Calculated properties

Compound & System & Functional & Remark & Result \\
\hline
clean Si-Co-Si trilayer-terminated CoSi$_{2}$(111) & surface Co atom (bonded to 7 Si, and to Al of the adsorbate; 0.5 Å below the adsorbate-free surface's top heavy atom) beside reacted AlH3(NMe3) (split into C3H11AlN (on Co and Si) and H (on Co)), adsorbate coverage of 0.91 per nm² & r2SCAN on r2SCAN+rVV10 geometries & other products may be lower & Bader charge of Co (ground state) -1.56 e; Bader charge of Co (with the core hole, counting its charge) -1.19 e \\
adsorbate-free Co (0001) facet & surface Co atom (bonded to 9 Co, and to N of the adsorbate; 0.4 Å above the adsorbate-free surface's top heavy atom) beside intact adsorbed SiMe3(NMe2), adsorbate coverage of 1.19 per nm² & r2SCAN on r2SCAN+rVV10 geometries & - & Bader charge of Co (ground state) 0.16 e; Bader charge of Co (with the core hole, counting its charge) 0.05 e; local spin moment of Co (ground state) 1.89 μB; local spin moment of Co (with the core hole) 0.59 μB \\